Calculated properties

vacancy-compensated Sc-doped Hf0.25Zr0.75O2 (monoclinic, P21/c) with 6.25% Sc on cation sites and 1.56% vacancies on O sites (unstressed, disorder represented by a single Zr23Hf7Sc2O63 quasirandom cell) was studied in LDA (remark: not checked against measurements), where its relative energy with respect to the ferroelectric Pca2_1 phase equals -42.0 meV per formula unit.

Within rev-vdW-DF2//r2SCAN+rVV10, Ti(NMe2)4 adsorbed on bare GaN(10-10) (molecularly adsorbed at 1.01 per nm²) (remark: not checked against measurements; partly dissociated, with a bond stretched by over 18%) is found to have an adsorption energy E_ads (negative = exothermic) of -3.45 eV.

Within harmonic transition-state theory on RPBE//rev-vdW-DF2, MoCl5* + SiI3* → MoCl4* + SiClI3* on Mo/Si-terminated t-MoSi2(110) is found to have a common logarithm of the rate constant of the forward reaction in s⁻¹ per site, at 200 °C and unit coverages of 1.8, a common logarithm of the rate constant of the forward reaction in s⁻¹ per site, at 300 °C and unit coverages of 3.8, a common logarithm of the rate constant of the forward reaction in s⁻¹ per site, at 400 °C and unit coverages of 5.2 and a log₁₀(k_−1/s⁻¹), reverse step, per site with θ = 1 for each reacting adsorbate, T = 300 °C of 4.1.

Within rev-vdW-DF2, the reaction Mo(C6H6)2* → Mo(cyclo[CCHCHCHCHCH])(C6H6)* + H* on Mo(321) precovered with 1.2 C6H6 per nm² (1.67 nm² cell) (remark: DFT didn't follow the whole path) is found to have a C–H distance in the transition state, breaking bond of 1.50 angstrom, a magnitude of the imaginary frequency at the transition state in the rigid-slab approximation of 975 1/cm, a total net Bader charge of the adsorbed species in the TS geometry of -2.48 e and a zero-point energy correction to the forward activation energy of -0.16 eV.

germanium (100)-(2×1) with a single hydrogen on each dimer atom, after 0.8 H per nm² are replaced by fluorine (1.28 nm² supercell) was studied in r2SCAN+rVV10 (remark: from a provisional projection), where its bond-averaged F-Ge ICOHP for added F atoms with Ge coordination number 1 equals -6.66 eV and its mean ICOBI per F–Ge bond, added F with 1 Ge neighbors equals 0.65.

interstitial H in amorphous In2O3 (in cells of 150 atoms) (150-atom sample no. 4, Fermi level at the conduction band minimum, against ½H2) was studied in HISS (remark: a learned potential made the glass; the activation energy is too high, to judge by measurements on In-Ga-Zn oxides), where its sum of the lowest formation energy and the long-range migration barrier, charge +1 equals -0.08 eV.

Within r2SCAN+rVV10, polar orthorhombic (Pca21) Hf0.5Zr0.5O2 with Gd on 12.5% of the cation sites and compensating vacancies on 3.12% of the O sites ((001) film at +2% biaxial strain, one quasi-random Hf14Zr14Gd4O62 cell, uniform polarization reversal with the polar and spacer layers swapping roles) (remark: 4f levels left out) is found to have a volume per cation site (TS) of 35.34 Å³ and a calculated VBM–CBM gap (at the transition state) of 4.26 eV.

Within PBEsol ΔSCF on r2SCAN+rVV10 geometries, a C atom (in CH2O2; bonded to H and 2 O, and to Si of the surface) of reacted HCOOH (inserted into a surface Si-Si bond) on F/Si(100)-(2×1) (1 ML, one F per dimer atom) (adsorbed at a surface density of 0.85 × 10¹⁴ per cm²) (remark: other products may be lower) is found to have a C 1s binding energy (referenced to the vacuum level of the adsorbate-free surface, calibrated to one measured line) of 293.38 eV.

Within r2SCAN, an O atom (bonded to 2 In and 1 Ga; 3.53 Å from the defect) at interstitial H (charge -1; as a hydroxyl; nearest metals Ga at 2.4 Å, In at 2.5 Å, In at 2.6 Å, Ga at 2.6 Å and Ga at 2.8 Å) in amorphous oxide of In and Ga in the atomic ratio 1:1 (remark: such values missed their lab check; a learned potential made the glass; it may ionize in a larger cell; metals trap two of the electrons, and in HSE06 such forms are almost never as stable as charge +1; includes a lasting rearrangement of the glass) is found to have a ¹⁷O quadrupolar coupling constant C_Q of 5.61 MHz and an asymmetry ηQ of the quadrupole coupling tensor of 0.17.

Within transition-state theory on RPBE//r2SCAN+rVV10, the etch step (*GeH)(*Si)2Si(OH) + HBr(g) → (*GeH)(*Si)2SiBr + H2O(g) (HBr replacing OH) on (100) surface of Si0.5Ge0.5 whose dimers each carry OH on silicon and H on germanium, on alternate sides of the row (attack on the 1.66 Å bond of Si, initial distances to O, Si, Si and Ge of 1.66, 2.35, 2.36 and 2.47 Å respectively, 1.22 nm² slab cell) (remark: r2SCAN+rVV10 missed its lab check on barriers; one random arrangement of the alloy) is found to have a log base 10 of the number of barrier crossings per second per open site from the gas at 25 °C and 1 Torr of -11.3, a log base 10 of the number of barrier crossings per second per open site from the gas at 250 °C and 1 Torr of -5.4 and a log base 10 of the number of barrier crossings per second per open site from the gas at 600 °C and 1 Torr of -2.3.

Within HSE06 + transition-state theory with a kT/h prefactor, an Si2=N• dangling bond near the Si3N4/polar GaN interfaces (3.3 Å into the amorphous Si3N4 from interface 1, the Ga face, (0001), of GaN against Si3N4, total charge 0, reaction: N• + H2 → N-H + H) (remark: one path at one site in one model; not checked against measurements) is found to have a log10(k_reverse [s⁻¹]) at 125 °C, incl. ZPE of 3.8 and a log10(k_reverse [s⁻¹]) at 400 °C, incl. ZPE of 7.7.

Within transition-state theory with Eckart tunneling on CCSD(T)//ωB97X-D3(BJ), the reaction of WO(CH3O)F3 with CH3OH to form WO(CH3O)2F2 and HF in the gas phase (remark: the same calculation in ωB97M-V missed its lab check on rates; overstated, as the saddle lies below the reactants; its basis overbinds saddles with such heavy atoms, so the barrier is probably too low) is found to have a log₁₀[k∞(100 °C)/(cm³ molec⁻¹ s⁻¹)] of -13.6, a log₁₀[k∞(200 °C)/(cm³ molec⁻¹ s⁻¹)] of -13.9, a log₁₀[k∞(300 °C)/(cm³ molec⁻¹ s⁻¹)] of -14.1 and a log₁₀[k∞(400 °C)/(cm³ molec⁻¹ s⁻¹)] of -14.2.

A defect pair of germanium on the zirconium site and germanium on the zirconium site in monoclinic ZrO2 (charge +1, spin 1/2, about Ci symmetry, nucleus: Zr with 7 O at 2.05 to 2.30 Å, 4.52 Å from the atom with the most spin, mean of 2 alike) was studied in DD-PBE0 on HSE06 geometries, where its ⁹¹Zr quadrupole coupling constant CQ equals -26.8 MHz and its site spin magnetisation (Voronoi-cell integration) equals 0.000 electrons.

ZnTe:I (F-43m, N_I = 5.6×10²⁰ cm⁻³, 3.12% of Te sites) (ordered neutral dopants, r2SCAN+rVV10 lattice parameters of the pristine host, spin-orbit coupling neglected) was studied in TASK on r2SCAN geometries (remark: the same calculation in HSE06 missed its lab check), where its calculated shift in bandgap energy from the undoped to the doped crystal (host-like band edges) equals -0.023 eV.

Within TASK, oxygen vacancy with 2 incorporated hydrogen atoms near the interface of monoclinic HfO2(001) on amorphous SiO2 (5.9 Å from interface 1, on the monoclinic HfO2 side) (remark: one site in one model; its depth differs with its charge; the same calculation in HSE06 missed its lab check) is found to have an ε(+2/0) − E_VBM (monoclinic HfO2) of 3.58 eV and an ε(0/-2) − E_VBM (monoclinic HfO2) of 4.96 eV.

Within ωB97M-V/C-PCM//B3LYP-D4, HF2⁻-induced splitting of the W–N bond in the oxidized tungsten nitride surface model WO2(OH)-NHWO2OH under aqueous conditions (3 additional explicit water molecules, 1 M etchant, pathway in which the metal first binds the incoming group) (remark: this method missed its lab check; the metal has fewer neighbors than in many solids, so may react far more easily than its film; the metal may hold too few waters; ωB97M-V's barriers on metals are below measured ones; forms with a further bridge, which can be much lower, were left out) is found to have a ΔG‡(25 °C, largest rise from reactants or any earlier minimum) of 35.5 kJ mol⁻¹ and a log₁₀(k_TST/s⁻¹) per bond (25 °C, [etchant] = 1 M) of 6.6.

Ba+Nb co-substituted HfO2 with the tetragonal P42/nmc structure (cation-site fractions: 6.25% Ba, 12.5% Nb) (unstressed, disorder represented by a single Hf26Nb4Ba2O64 quasirandom cell) was studied in r2SCAN (remark: not checked against measurements; the tetragonal cell is distorted, and is tetragonal only on average), where its shortest pseudocubic lattice parameter equals 5.075 angstrom, its pseudocubic lattice parameter bpc, with apc ≤ bpc ≤ cpc equals 5.189 angstrom and its maximum pseudocubic lattice parameter equals 5.438 angstrom.

SiC [F-43m] (under uniaxial strain perpendicular to (100), in-plane lattice parameters fixed) was studied in r2SCAN, where its strain energy at 1.2% tensile strain equals 1.9 meV per atom, its strain energy at 3% tensile strain equals 11.8 meV per atom, its strain energy at 6% tensile strain equals 46.7 meV per atom, its strain energy at 9% tensile strain equals 103.6 meV per atom, its strain energy at 12% tensile strain equals 181.4 meV per atom and its strain energy at 15% tensile strain equals 278.6 meV per atom.

the reaction CH2NH2* → CHNH2* + H* on Al-terminated D023-ZrAl3(110) was studied in rev-vdW-DF2 (remark: not checked against measurements), where its ΔE_rxn (species adsorbed separately) equals 0.87 eV.

NbN [Fm-3m] (constant hydrostatic P = −2 GPa, tension ∥ [100], other σij relaxed, σ and ε referenced to the state under P alone) was studied in r2SCAN (remark: in r2SCAN the structure is unstable, or nearly so, even before it's strained), where its min. Nb-N distance at max. stress (neighbors defined at zero strain) equals 2.16 angstrom and its largest separation of initially neighbouring niobium and nitrogen atoms at the highest stress reached equals 2.49 angstrom.

Within r2SCAN+rVV10//rev-vdW-DF2, the decomposition of chemisorbed or physisorbed CH3CH2CHC to surface-bound CH3CHCHC and H on Al/Ru-terminated RuAl(110) (remark: the same calculation in rev-vdW-DF2 missed its lab check; the slab's lower magnetic state isn't used) is found to have an energy barrier for the surface reaction from the adsorbed initial state of 0.58 eV.

the aqueous reaction in which the ClO⁻ anion oxidizes the germanium–silicon bond of the SiGe model cluster Ge(OH)3-SiH3 (reactants plus 3 explicit H2O, etchant conc. 1 M, multistep oxidative route) was studied in PBE0-D3(BJ)/SMD//B3LYP-D4 (remark: this method missed its lab check), where its Gibbs free energy of association of the separated reactants into the reactant complex at 25 °C equals 20.3 kJ mol⁻¹, its free energy of the Si–O bond-forming transition state TS1 relative to the isolated reactants at 25 °C equals 28.9 kJ mol⁻¹, its relative Gibbs energy of the intermediate (bond unbroken, 25 °C, separated reactants = 0) equals 21.4 kJ mol⁻¹, its Gibbs energy of the second transition state relative to the separated reactants (Ge-O forms, Ge-Si breaks and O-Cl breaks, 25 °C) equals 33.5 kJ/mol and its relative Gibbs energy of the post-reaction complex (25 °C, separated reactants as zero) equals -401.6 kJ mol⁻¹.

The reaction NH3(g) → NH2* + H* (dissociative adsorption; NH2 goes to the In atom and H to the N atom) at two bonded surface atoms (bare In and bare N) on clean (10-10) face of GaN (1.32 nm² supercell) was studied in transition-state theory on ωB97M-V//r2SCAN+rVV10 (remark: r2SCAN+rVV10 missed its lab check on barriers), where its log10 of the surface reaction rate constant in s⁻¹, starting from the adsorbed state, at 700 °C equals 9.0, its log10 of the surface reaction rate constant in s⁻¹, starting from the adsorbed state, at 900 °C equals 9.7 and its log10 of the surface reaction rate constant in s⁻¹, starting from the adsorbed state, at 1100 °C equals 10.3.

A surface Ga atom (bonded to 3 As, and to N of the adsorbate; 0.2 Å below the adsorbate-free surface's top heavy atom; one of 2 alike) beside intact adsorbed Sn(NMe2)4 on bare GaAs(110) (coverage 0.74 per nm²) was studied in PBEsol ΔSCF on r2SCAN+rVV10 geometries (remark: its lab check passed, but had no case like this; partly dissociated, with a bond stretched by over 18%), where its binding energy offset of the gallium 2p3/2 photoemission peak from the substrate's own peak equals -0.08 eV.

A Zn atom (bonded to 4 O; 2.81 Å from the defect) at interstitial H (charge -1; as a hydroxyl; nearest metals Zn at 2.5 Å, Zn at 2.5 Å, In at 2.7 Å, Zn at 2.7 Å and Zn at 2.8 Å) in amorphous In-Ga-Zn oxide (In:Ga:Zn = 1:1:4) was studied in LAK on r2SCAN geometries (remark: such values missed their lab check; a learned potential made the glass; metals trap two of the electrons, and in HSE06 such forms are almost never as stable as charge +1; includes a lasting rearrangement of the glass), where its C_Q(⁶⁷Zn) equals -25.5 MHz.

HCOOH(ads) → HCOO(ads) + H(ads) on Rh(211) with 1.7 nm⁻² of preadsorbed hexafluoroacetylacetonate (1.78 nm² cell, hfac: hexafluoroacetylacetonate) was studied in r2SCAN+rVV10//rev-vdW-DF2 (remark: the same calculation in rev-vdW-DF2 missed its lab check on clean surfaces' barriers; the layer has a lower arrangement that the search missed; the search may have missed a lower arrangement of the layer; the slab's lower magnetic state isn't used), where its energy barrier for the surface reaction from the adsorbed initial state equals 0.53 eV and its Ea,rev (from separately adsorbed products) equals 1.28 eV.

A surface O atom (bonded to 5 La; 3.3 Å below the adsorbate-free surface's top heavy atom) beside the adsorbed product of the step O-H* + AlMe3 → O-AlMe2* + CH4 on hydroxylated hexagonal La2O3(0001), with 10.0 OH per nm² (coverage 0.83 per nm²) was studied in r2SCAN on r2SCAN+rVV10 geometries (remark: one of several forms of this termination; the surface is metastable, as it has a lower form; the product may have lower forms; a little less sure, as it converged slowly), where its O Bader charge (core-hole state, incl. hole charge) equals -0.85 e.

Within HSE06 on r2SCAN geometries, an O atom (bonded to 4 Ga; 2.60 Å from the defect) at an O vacancy holding two H (charge 0; as two H on metals; the missing O was bonded to 3 Ga; nearest metals Ga at 1.7 Å, Ga at 1.9 Å, Ga at 2.1 Å, Zn at 2.9 Å and Ga at 3.0 Å) in amorphous oxide of Ga and Zn in the atomic ratio 5:1 (remark: such values missed their lab check; a learned potential made the glass) is found to have a ¹⁷O quadrupolar coupling constant C_Q of 2.81 MHz.

Within r2SCAN ΔSCF on r2SCAN+rVV10 geometries, an N atom (in C6H16N, which has no bond to the surface; bonded to H and 3 C; donating an H bond to O) of reacted NEt3 (turned into C6H16N (with H from the slab, with no bond to the surface)) on hydroxylated anatase TiO2(001) slab with 4.7 terminally bound OH per nm² of surface (adsorbed at a surface density of 0.78 × 10¹⁴ per cm²) (remark: the real surface's full reconstruction is left out; other products may be lower) is found to have a N 1s binding energy (referenced to the vacuum level of the adsorbate-free surface, calibrated to one measured line) of 407.21 eV.

Within ωB97X-D3(BJ), gaseous BMe2(SiMe3)⁺ (doublet, cation of: dimethyl(trimethylsilyl)borane) is found to have a distance between the central B atom and a coordinating C atom of 1.532 angstrom, a d(B–Si) of 2.346 angstrom, a C–B–C angle of 141 deg, a smallest angle between B–C and B–Si bonds at the same B atom of 109 deg and a max. bond angle C-B-Si of 110 deg.

Within optB88-vdW//rev-vdW-DF2, SiH2Cl2 adsorbed on Ru/Si-terminated CsCl-type RuSi(110) precovered with 6.2 CO per nm² (supercell area of 0.97 nm²) (remark: the same calculation in rev-vdW-DF2 missed its lab check on clean surfaces) is found to have an E_ads (negative if bound) of -0.99 eV.

Within r2SCAN, Al on B's site next to Si on B's site in h-BN [P63/mmc] (at the measured lattice, charge +1) (remark: such values missed their lab check, which had only other elements) is found to have an initial-state B 1s ΔBE referenced to the defect-free host (1 atom, distance to defect center 3.7 Å, algebraic minimum over 2 nonequivalent sites at that distance) of 1.36 eV, an initial-state chemical shift of the boron 1s binding energy, referenced to the perfect lattice, for the atom with the higher value of 2 distinct kinds lying 3.7 Å from the centre of the defect of 1.64 eV, an initial-state B 1s ΔBE referenced to the defect-free host (1 atom, distance to defect center 3.8 Å, algebraic minimum over 2 nonequivalent sites at that distance) of 0.24 eV, an initial-state chemical shift of the boron 1s binding energy, referenced to the perfect lattice, for the atom with the higher value of 2 distinct kinds lying 3.8 Å from the centre of the defect of 0.77 eV, an initial-state B 1s ΔBE referenced to the defect-free host (1 atom, distance to defect center 4.1 Å, algebraic minimum over 2 nonequivalent sites at that distance) of 1.40 eV and an initial-state chemical shift of the boron 1s binding energy, referenced to the perfect lattice, for the atom with the higher value of 2 distinct kinds lying 4.1 Å from the centre of the defect of 1.66 eV.